First-principles data

Calculations on the rhombohedral RbLaO2(10-14)/tetragonal AlInAs2(112) [zincblende (110)] interface with r2SCAN+rVV10 yield a work of separation of 0.65 J/m², a shortest distance across of 1.74 Å and an interface dipole of -2.16 eV.

Calculations on amorphous Al2O3 with a largely disordered Sr overlayer, with 7 interfacial O atoms per nm² with r²SCAN (remark: a learned potential made the glass) yield a work function of the parted electrode of 2.715 eV.